F6NiSr (R-3m) (under an applied pressure of 12 GPa) was studied in DFT-HSE06, where its lowest ω_opt(Γ) (< 0 if imaginary) equals -90.57 cm-1.

Within DFT (LDA), Sn2ClF5 (I4mm) is found to have a lowest ω_opt(Γ) (< 0 if imaginary) of -47.88 cm-1.